Within r2SCAN+rVV10, initially bare GaN(10-10) after substitution of 2.0 N per nm², each by 3 F (cell area 0.99 nm²) is found to have a vacuum level offset between the modified and unmodified surfaces (modified minus unmodified), referenced to the bulk-like region of the slab of 2.42 eV.